2H-MoTe2, Rh dopant on a Mo site | r2SCAN+rVV10 (remark: this charge state isn't settled) | Bader charge of the Rh atom in charge state +2: -0.25 e